Simulation summary

When ordered Sn₀.₅Si₀.₅O₂ in C222₁ is calculated with GGA-PBEsol, the isotropic shear modulus μ (Hill approximation) is 15.78 GPa, the E_VRH is 30.44 GPa, the highest Gamma-point phonon wavenumber of the calculated cell is 1036 cm⁻¹, the polycrystalline longitudinal sound velocity is 2.915 km s⁻¹, the polycrystalline transverse sound velocity is 2.096 km s⁻¹ and the θD^el is 266.5 K.
We ran GGA-PBEsol on Al₆C₃SeS₂ in P31m and found that its lattice parameter a is 5.987 Å, its cell length c is 6.115 Å, its ρ_calc is 2.983 g/cm3, its mean nearest-neighbour distance is 2.049 Å and its shortest nearest-neighbor distance is 1.914 Å.
When a neutral missing copper atom (v_{Cu}) in La₂AgCuSb₄ in P4̄m2 (32-atom cell, from the pure elements) is calculated with GGA-PBE, the defect formation energy is 0.6 eV.
We ran HSE06@PBE on a (001) film of CaMoO4 (about 8 Å thick, with Se for the outermost O) and found that its E_vac − E_VBM is 6.2 eV.
We ran HSE on tetragonal BTO in P4mm and found that its calculated VBM–CBM gap is 3.3 eV. When it is measured, the band gap is 3.15 eV.
When the (112̄0) surface of TaMoN₂ in P6₃/mmc (7.3 Å film) is calculated with rev-vdW-DF2, the density of electronic states g(E) within roughly 0.2 eV on either side of the Fermi level is 0.638 states/eV per atom.
When oxygen-site nitrogen (N_{O}) (next to 2 Zr) in ordered PbZr₀.₅Ti₀.₅O₃ in Amm2 (8.33% N) is calculated with GGA-PBEsol, the lattice parameter a is 7.965 Å, the b is 5.786 Å, the cell length c is 5.912 Å, the mean dopant-site bond length (CN = 2) is 2.146 Å and the per-atom volume change ΔV/V0 is 0.249 %.
We ran PBE0+D3(BJ) on the (100) surface of ordered YSc₀.₅In₀.₅N₂ in I4̄m2 (4.8 Å film) and found that its E_vac − E_VBM is 4.3 eV.
We ran r²SCAN on a neutral missing hafnium atom (v_{Hf}) in anatase hafnia in I4₁/amd (30-atom cell) and found that its average outward displacement of the defect's nearest neighbors is 0.191 Å and its max. displacement of host atoms is 0.273 Å.
When a two-dimensional (2D) nanosheet of BN (boron nitride) in P6̄m2 (5 layers) is calculated with DFT-LDA, the effective mass of electrons is 0.53 m_e.
We ran r2SCAN+D3(BJ) on Zn₂PBr in P3m1 and found that its average volume per atom is 23 A^3/atom.
When ordered FeTe₁.₅Se₀.₅ in Pm is calculated with GGA-PBEsol, the calculated VBM–CBM gap is 0.0 eV.
When a two-dimensional (2D) nanosheet of CoPI in Pca2₁ (1 layer) is calculated with rev-vdW-DF2 (remark: doubtful: the cells may differ in a second way, such as a distortion that only some of them made, so their differences needn't come from the stated change), the energy of cleavage is 0.0 J/m^2.
When the neutral oxygen interstitial (Oᵢ) in cotunnite-type calcium hydride in Pnma (48-atom cell) is calculated with GGA-PBE, the max. displacement of host atoms is 0.932 Å.
When the (110) surface of zinc-blende gallium(III) nitride in F4̄3m (8.0 Å film) is calculated with GGA-PBE, the calculated smallest valence-to-conduction band gap at the same k-point is 1.516 eV. As measured, bulk GaN (zincblende, F-43m) has a band gap of 3.3 eV (0 K, direct).
We ran r2SCAN+D3(BJ) on a neutral H vacancy in AcH2 in Fm-3m (48-atom cell, H-rich) and found that its defect formation energy is 1.6 eV.